Calculated properties

| formula | symmetry | functional | result |
|---|---|---|---|
| C3 In3 Ta2 Ti4 | C2/c | r2SCAN meta-GGA | 5p-projected electron count per In site in the occupied bands 2.3; mean energy of the filled indium 5p states measured from the Fermi level -3.22 eV; 2p-projected electron count per C site in the occupied bands 3.3; mean energy of the filled carbon 2p states measured from the Fermi level -4.26 eV |
| YbCN3H3 | P63/m | r2SCAN meta-GGA | 2p-projected electron count per N site in the occupied bands 3.7; mean energy of the filled nitrogen 2p states measured from the Fermi level -6.81 eV; 1s-projected electron count per H site in the occupied bands 0.4; mean energy of the filled hydrogen 1s states measured from the Fermi level -9.31 eV |